Simulation summary

Task: estimate the r2SCAN meta-GGA result for Ba in dilute solid solution in tetragonal yttrium disilicide (remark: it replaces Y; with a chemical potential of -1.93 eV for the replaced atom).
Answer: solution enthalpy referenced to the pure solute element -0.63 eV

Task: estimate the r2SCAN meta-GGA result for a (001)-oriented surface of Ca2NiN2 (calcium nickel nitride) [I4/mmm] (outermost layer Ca, subsurface N).
Answer: surface energy 0.9 J/m^2